{"compound": "amorphous Al₂O₃ surface with OH at an areal density of 7.2 nm⁻²", "system": "surface O atom (bonded to 3 Al; accepting an H bond from O; 2.9 Å below the adsorbate-free surface's top heavy atom) beside intact adsorbed pyrrole, at a coverage of 0.90/nm²", "method": "HSE06 ΔSCF on r2SCAN+rVV10 geometries", "remark": "one small patch, and a learned potential made the glass; the surface is metastable, as it has a lower form; a bond of the surface opens", "O 1s core ionization energy (relative to the vacuum level of the surface with no adsorbate, calibrated using one experimental peak) [eV]": 535.90, "O 1s relative binding energy (substrate line set to zero) [eV]": -0.09}
{"compound": "α-cristobalite SiO2(101) with 4.9 single silanols per nm²", "system": "surface O atom (bonded to H and Si, and to Sn of the adsorbate; donating an H bond to O; level with the adsorbate-free surface's top heavy atom) beside the adsorbed product of the step Sn-O-H* + HfCl4 → Sn-O-HfCl3* + HCl (earlier: SnCl4 binds at O-H and loses Cl as HCl, then H2O replaces the grafted group's Cl with OH, releasing HCl (three times)), coverage 0.61 per nm²", "method": "PBEsol ΔSCF on r2SCAN+rVV10 geometries", "remark": "its lab check passed, but had no case like this; the product may have lower forms", "O 1s core ionization energy (relative to the vacuum level of the surface with no adsorbate, calibrated using one experimental peak) [eV]": 539.70, "O 1s relative binding energy (substrate line set to zero) [eV]": 1.76}
{"compound": "amorphous HfO₂ surface with OH at an areal density of 6.7 nm⁻²", "system": "surface O atom (bonded to H and Hf, and to Al of the adsorbate; donating an H bond to O; 0.1 Å below the adsorbate-free surface's top heavy atom) beside the adsorbed product of the step O-H* + AlEt3 → O-AlEt2* + C2H6, at a coverage of 0.84/nm²", "method": "PBEsol ΔSCF on r2SCAN+rVV10 geometries", "remark": "its lab check passed, but had no case like this; one small patch, and a learned potential made the glass; the product may have lower forms", "O 1s core ionization energy (relative to the vacuum level of the surface with no adsorbate, calibrated using one experimental peak) [eV]": 536.08, "O 1s relative binding energy (substrate line set to zero) [eV]": 1.57}
{"compound": "monoclinic HfO2(010) between TiN(001) electrodes", "system": "O atom (bonded to 1 Hf at 1.93 Å, 1 Ti at 2.00 Å and 1 La at 2.18 Å; bonded to the added La; 1.9 Å into the monoclinic HfO2(010) from the electrode's outer plane) at La on Hf's site (2.8 Å into the monoclinic HfO2(010) from the electrode's outer plane) in a stack", "method": "PBEsol ΔSCF on r2SCAN geometries", "remark": "atoms' shifts narrowly missed their lab check; one small model of the interface; the stack has a lower, rebuilt form; the oxide's binding energies are probably too high", "oxygen 1s photoelectron binding energy E_b below the Fermi level, calibrated to one experimental reference line [eV]": 530.38}
{"compound": "clean amorphous InGaZnO₄", "system": "surface O atom (bonded to Ga and In, and to Si of the adsorbate; 0.1 Å below the adsorbate-free surface's top heavy atom) beside intact adsorbed Si2Cl6, at a coverage of 0.86/nm²", "method": "r2SCAN ΔSCF on r2SCAN+rVV10 geometries", "remark": "its lab check passed, but had no case like this; one small patch, and a learned potential made the glass; at best metastable, as a reacted form is lower", "O 1s core ionization energy (relative to the vacuum level of the surface with no adsorbate, calibrated using one experimental peak) [eV]": 537.71, "O 1s relative binding energy (substrate line set to zero) [eV]": 1.67, "O 1s initial-state shift vs. the substrate line [eV]": 1.26, "ΔBE_final(O 1s) vs. substrate peak [eV]": 0.41}
{"compound": "hydroxylated monoclinic ZrO2(-111), with 4.5 bridging OH per nm²", "system": "surface O atom (bonded to Zr, and to Zr of the adsorbate; accepting an H bond from O; 0.3 Å above the adsorbate-free surface's top heavy atom) beside the adsorbed product of the step O-H* + ZrCp(NMe2)3 → O-Zr(C5H5)(NMe2)2* + HNMe2, coverage 0.75 per nm²", "method": "HSE06 ΔSCF on r2SCAN+rVV10 geometries", "remark": "its lab check passed, but had no case like this; the product may have lower forms", "O 1s core ionization energy (relative to the vacuum level of the surface with no adsorbate, calibrated using one experimental peak) [eV]": 534.16, "O 1s relative binding energy (substrate line set to zero) [eV]": -0.48}
{"compound": "amorphous Ta₂O₅ surface with OH at an areal density of 4.7 nm⁻²", "system": "O atom (in Cl2HHfO; bonded to H and Hf; accepting an H bond from O) of the adsorbed product of the step O-HfCl3* + H2O → O-HfCl2(OH)* + HCl (earlier: HfCl4 binds at O-H and loses Cl as HCl), at a coverage of 0.79/nm²", "method": "PBEsol ΔSCF on r2SCAN+rVV10 geometries", "remark": "its lab check passed, but had no case like this; one small patch, and a learned potential made the glass; the surface is metastable, as it has a lower form; the product may have lower forms", "O 1s core ionization energy (relative to the vacuum level of the surface with no adsorbate, calibrated using one experimental peak) [eV]": 536.18, "O 1s relative binding energy (substrate line set to zero) [eV]": 0.83}
{"compound": "Al2O3 on In-terminated InP(001)", "system": "mean line of the regular O atoms inside the amorphous Al2O3 in a stack", "method": "r2SCAN ΔSCF on HSE06 geometries", "remark": "one small model of the interface", "O 1s binding energy relative to the InP VBM, calibrated to one measured peak [eV]": 530.20}
{"compound": "bare Mo(110) slab", "system": "O atom (bonded to C, and to 2 Mo of the surface; one of 2 alike) of intact adsorbed CO2, at a coverage of 0.89/nm²", "method": "RPBE ΔSCF on r2SCAN+rVV10 geometries", "remark": "at best metastable, as a reacted form is lower", "binding energy of the O 1s photoemission line (zero at the Fermi level, calibrated using one measured line) [eV]": 531.05}
{"compound": "Hf₀.₅Zr₀.₅O₂/SiO₂ (IL)/Si(001)", "system": "mean line of the regular O atoms inside the amorphous SiO2 on the channel's lower face in a stack", "method": "r2SCAN ΔSCF on HSE06 geometries", "remark": "one small model of the interface; includes this model's interface dipole", "binding energy of the oxygen 1s core level with respect to the top of the silicon valence band, calibrated on one measured line [eV]": 532.28}
{"compound": "gaseous butylphosphonic acid (BuPO3H2)", "system": "O atom (bonded to H and P; one of 2 alike), isolated molecule", "method": "PBEsol ΔSCF on r2SCAN+rVV10 geometries", "O 1s CEBE (vs. vacuum, calibrated to one measured line) [eV]": 539.43, "O 1s binding energy shift relative to O bonded to 2 H in gas-phase H₂O [eV]": -0.47}
{"compound": "p(2×2)-O/Ir(111) (0.25 ML, fcc hollow)", "system": "surface O atom (bonded to Ir, and to C and Al of the adsorbate; 0.9 Å above the adsorbate-free surface's top heavy atom) beside reacted AlMeCl2 (split into AlCl2 (on Ir and O) and CH3 (on O)), at a coverage of 0.98/nm²", "method": "RPBE ΔSCF on r2SCAN+rVV10 geometries", "remark": "its lab check passed, but had no case like this; other products may be lower", "binding energy of the O 1s photoemission line (zero at the Fermi level, calibrated using one measured line) [eV]": 531.10}